Computed values

| Crystal | Symmetry | System | Method | Remark | Result |
|---|---|---|---|---|---|
| Ta(NtBu)(NEt2)3 adsorbed on bare β-Si3N4(0001) | - | coverage 0.67 per nm², intact | r2SCAN+rVV10 | the surface is metastable, as it has a lower form | closest bonding distance of adsorbate Ta to surface N 2.46 Å; closest bonding distance of adsorbate N to surface Si 1.86 Å; largest-magnitude change in Ta-N bond length on adsorption (signed) 0.244 Å; largest-magnitude change in C-N bond length on adsorption (signed) 0.062 Å; largest-magnitude change in C-H bond length on adsorption (signed) -0.020 Å |
| Si(111) surface with each outermost Si atom capped by one H atom | - | C atom (in C3H7O; bonded to H, O and 2 C) of reacted acetone (turned into C3H7O (with H from the slab, on Si)), coverage = 0.87/nm2 | PBEsol ΔSCF on r2SCAN+rVV10 geometries | other products may be lower | BE(C 1s) relative to E_vac of the surface prior to adsorption (single-line experimental calibration) 290.97 eV |
| RuAl | Pm-3m | Sc migration by the vacancy mechanism, on Al's site, paired with a vacancy of Al | PBEsol on r2SCAN geometries | not checked against measurements; a structure wasn't relaxed in its final electronic state; an upper bound; activation energies built on it missed their lab check | barrier to long-range 3D migration 3.37 eV; energy of the highest solute–vacancy exchange transition state above the lowest-energy solute–vacancy pair 3.00 eV |
| W/o-ZrO2/W stack in short circuit ((001)-oriented Pca2_1 film, (110)-oriented metal) | - | 8 cation planes thick, bcc W strained to fit the film, abrupt single-domain model, polarization counted from cubic fluorite, with 1/2 O removed and 1/2 N added for each outermost cation at its top interface, at the bottom electrode | LDA on r2SCAN+rVV10 geometries | the same calculation in r2SCAN+rVV10 missed its lab check; includes any change in the interface's bonding | electron barrier with polarization pointing away from the electrode minus that with it pointing toward the electrode -0.32 eV |
| gaseous ZnH2 | - | name: zinc dihydride | G0W0@ωB97X-D3(BJ)//ωB97X-D3(BJ) | - | BE of occupied level 1 (levels counted from the highest, degeneracies grouped) 10.8 eV |
| bare (0001) face of low quartz (SiO2) terminated by siloxane groups | - | reaction WF6 → WF5* + F* (dissociative adsorption), slab area 1.44 nm² per cell | rev-vdW-DF2//r2SCAN+rVV10 | not checked against measurements; another bond may react more easily; may be largely strain | product energy relative to the isolated reactants 2.30 eV |
| TiN | Fm-3m | ordered alloy with Si on 1 of 8 N sites, neutral Ti8N7Si cell of symmetry Fm-3m, in tension along [100], other stresses relaxed | RPBE | - | true tensile stress at 1% strain 3.94 GPa; true tensile stress at 2.5% strain 9.04 GPa; true tensile stress at 5% strain 15.7 GPa; true tensile stress at 7.5% strain 20.3 GPa; true tensile stress at 10% strain 23.2 GPa; true tensile stress at 12.5% strain 24.4 GPa |
| NiSi2 | Fm-3m, No. 225 | interstitial Rh atom | RPBE on r2SCAN geometries | not checked against measurements; it pushes an atom of Ni off its site | heat of solution of Rh from bulk rhodium 0.11 eV |
| C | Fd-3m | Sn on C's site next to interstitial C, in its lowest form at each charge | DD-r2SCAN | depends on the cell's size | charge-state -1 relaxation volume, Fermi level pinned to the valence band edge 27.2 Å3; relaxation volume of the defect with charge -1, electron chemical potential at the CBM 26.3 Å3; lower bound over defect orientations of the formation energy change per unit tensile biaxial strain in the (001) plane, charge -1, Fermi level at VBM -1643 meV/%; maximum dE_f/dε over defect orientations for biaxial tensile strain in the (001) plane, q = -1, EF at the VBM -975 meV/%; minimum ∂E_form/∂ε over orientations, uniaxial tension along [110] with lateral relaxation, charge state -1, Fermi level at Ev -887 meV/%; maximum strain derivative of the defect formation energy over orientations, uniaxial tension along [110], charge state -1, Fermi level at the VBM -428 meV/% |
| stack of two oppositely oriented GeI2 monolayers in the AbC CbA arrangement | - | sites labeled bottom to top, uppercase for anions and lowercase for cations | HSE06-D3(BJ) on r2SCAN+rVV10 geometries | not checked against measurements; sensitive to the layer spacing, which this method didn't relax | total energy relative to the AbC AcB stacking 97.51 meV per unit cell |
| Al2O3 on InGaZnO4 (both amorphous) | - | W on Ga's site with added H (charge +4; 6.7 Å into the amorphous InGaZnO4 from the interface; nearest its centre are O at 1.0 Å, H at 1.9 Å and W at 1.9 Å) in a stack | PBEsol on HSE06 geometries | atoms' shifts narrowly missed their lab check; one small model of the interface; includes a wider rearrangement of the stack | defect-induced initial-state ΔEB(O 1s) for one atom at a distance of 1.0 Å from the defect center -0.09 eV; defect-induced initial-state ΔEB(O 1s) for one atom at a distance of 1.9 Å from the defect center 0.99 eV; defect-induced initial-state ΔEB(Zn 2p) for one atom at a distance of 2.5 Å from the defect center 0.87 eV; defect-induced initial-state ΔEB(O 1s) for one atom at a distance of 2.6 Å from the defect center 0.80 eV; defect-induced initial-state ΔEB(In 3d) for one atom at a distance of 2.7 Å from the defect center 0.36 eV; defect-induced initial-state ΔEB(O 1s) for one atom at a distance of 2.7 Å from the defect center 0.57 eV |
| gaseous MoF5 | - | name: molybdenum pentafluoride | binary-encounter-Bethe (BEB) theory on G0W0 levels//ωB97X-D3(BJ) | not checked against measurements | ionization rate constant Kiz for Maxwellian electrons at Te = 2 eV 4e-17 m³/s; ionization rate constant Kiz for Maxwellian electrons at Te = 3 eV 5.2e-16 m³/s; ionization rate constant Kiz for Maxwellian electrons at Te = 5 eV 5.4e-15 m³/s; ionization rate constant Kiz for Maxwellian electrons at Te = 10 eV 4.2e-14 m³/s |
| amorphous-phase Y2O3 | - | one He atom, energetically preferred site in one glass model, centered 2.46 Å from the nearest atom of the unperturbed network, closest approach He–O at 2.59 Å, guest at rest | r2SCAN+rVV10 | a learned potential made the glass | net atomic charge on He (Bader) -0.04 e; maximum atomic displacement of the glass 0.15 Å; strain energy of the glass network 0.02 eV |
| HfZrO4 | Pc | F on O's site next to Sc on Hf's site, an ordered alloy, in its lowest form at each charge | HSEsol | its two charges lie on unlike sites or axes; not checked against measurements | (2-/1-) CTL above the VBM 5.48 eV; pressure coefficient of ε(-1/-2) − EV 15 meV/GPa; pressure derivative of the (-1/-2) level depth below the conduction-band minimum -1 meV/GPa |
| orthorhombic Hf0.5Zr0.5O2(100) on amorphous SiO2 | - | O atom (bonded to 1 H at 0.98 Å, 1 Si at 1.67 Å and 1 Hf at 2.35 Å; bonded to the added H; 0.5 Å into the amorphous SiO2 from the interface) at an O vacancy with added 2 H (charge +4; 0.7 Å into the amorphous SiO2 from the interface) in a stack | DFT-HSE06 | one small model of the interface; the alloy is an ordered stand-in; the passivant doesn't stay bonded at the defect | IAO-derived net atomic charge q(O) in the ground state -0.79 e |
| NiSi | Pnma, No. 62 | C-N pair (both atoms off-center substitutionals on Ni sites), MnP prototype, 96-site cell, d(C–N) = 5.17 Å vs 4.08 Å between their ideal sites, no host neighbors in common, coordination 4 Si + 1 Ni for C and 3 Si + 1 Ni for N | DFT-r2SCAN | - | change in total relaxation volume on association of the two defects 0.2 Å3; maximum host-atom displacement 0.67 Å; q_Bader(C) -2.53 e; shortest carbon-silicon distance 1.89 Å; offset Δr(C) from the lattice site 0.91 Å; q_Bader(N) -2.18 e |